Computed values

crystal	symmetry	system	functional	remark	result
Sn$_3$Zn$_3$Cu$_6$S$_8$Se$_4$	#8	P-on-Se substitution ($\mathrm{P_{Se}}$) (site 4 of 4), P doping level: 12.5%	SG4	-	calculated gap between filled and empty levels 0.000 eV
Rh$_3$HfB	#221	neutral Rh vacancy ($\mathrm{V_{Rh}}$), 35 atoms/cell	r2SCAN meta-GGA	-	calculated gap between filled and empty levels 0.000 eV
Al$_5$InAs$_6$	#5	neutral interstitial As ($\mathrm{As_{i}}$), 48 atoms/cell	r²SCAN+D3(BJ)	-	calculated gap between filled and empty levels 0.352 eV
H$_2$CuSeO$_5$	#2	P-on-O substitution ($\mathrm{P_{O}}$) (site 5 of 5), 1 out of 20	HSE06 hybrid DFT	-	calculated gap between filled and empty levels 1.303 eV; net spin moment of the cell 5 μB; largest spin moment on one atom 0.800 μB
NbZrSe$_4$	-	two-dimensional structure	r2SCAN meta-GGA	-	calculated gap between filled and empty levels 0.000 eV
CdAs2	I4122	Bi substituting for Cd, 1 in 8	MS-PBEl	doubtful: the moment doesn't fit the electron count, so bands are partly filled on this k-mesh	calculated gap between filled and empty levels 0.000 eV
MnV$_2$Br$_6$	#12	neutral Br vacancy ($\mathrm{Vac_{Br}}$) (next to 1 Mn and 2 V), 27 atoms/cell	DFT-LDA	not the ground state; doubtful: the moment doesn't fit the electron count, so bands are partly filled on this k-mesh	calculated gap between filled and empty levels 0.000 eV
AlGa$_7$N$_6$P$_2$	#8	-	rev-vdW-DF2	-	calculated gap between filled and empty levels 0.000 eV
In$_4$CdAs$_4$Se	#160	S-on-As substitution ($\mathrm{S_{As}}$) (site 1 of 4), 1 out of 16	vdW-DF2	-	calculated gap between filled and empty levels 0.000 eV
HfGeS	#129	Ga-on-Ge substitution ($\mathrm{Ga_{Ge}}$), 1 out of 8	MS1	-	calculated gap between filled and empty levels 0.000 eV
Sn$_2$Pb$_4$S$_5$Se	#6	-	r²SCAN+rVV10	-	calculated gap between filled and empty levels 0.171 eV
InSbSe$_2$	#166	-	HSE06 hybrid DFT	-	calculated gap between filled and empty levels 0.000 eV
Cu2ZnSnS4	I-42m	W substituting for Sn, 1 in 5	DFT (PBEsol)	-	calculated gap between filled and empty levels 0.000 eV
Nb8AsP7	P1	neutral Nb vacancy (site 1 of 5), 32-atom cell	HSE06 hybrid DFT	-	calculated gap between filled and empty levels 0.000 eV
2H-germanium	-	substitutional Ni ($\mathrm{Ni_{Ge}}$), 1 out of 48	r2SCAN meta-GGA	-	calculated gap between filled and empty levels 0.000 eV
SnGe$_6$Si$_9$	#6	neutral Sn-on-Si antisite defect ($\mathrm{Sn_{Si}}$) (site 2 of 9), 32 atoms/cell	SOGGA	-	calculated gap between filled and empty levels 0.000 eV